DFT results

crystal & case & theory & mean number of bonds to the surface [per molecule] & mean bond length from the molecule's O to the surface's Cu [Å] \\
\hline
bare Cu(100) surface & ordered monolayer of the carboxylic acid C3H6O2 (R-COOH → RCOO* + ½ H2, R = ethyl), areal density 4.51 nm⁻², 2-molecule supercell & rev-vdW-DF2 & 2.5 & 2.04 \\